Computed values

[DD-PBE0 on HSE06 geometries] α-Al2O3 (R-3c), Nb(Al) defect, charge +1, spin 1/2, about C1 symmetry, nucleus: Al with 6 O at 1.82 to 2.01 Å, 2.87 Å from the atom with the most spin (remark: the isotropic part lacks core polarization): isotropic hyperfine parameter a for ²⁷Al = 13.2 MHz, ²⁷Al anisotropic hyperfine constant b (A∥ = a + 2b) = 0.73 MHz
[r2SCAN on HSE06 geometries] wurtzite AlN (P63mc), Be on Al's site next to a vacancy of N, charge +1, spin 1/2, about Cs symmetry, nucleus: Al with 3 N at 1.82 to 1.83 Å, 3.45 Å from the atom with the most spin (remark: the isotropic part lacks core polarization): isotropic hyperfine parameter a for ²⁷Al = 15.3 MHz, ²⁷Al anisotropic hyperfine constant b (A∥ = a + 2b) = 7.56 MHz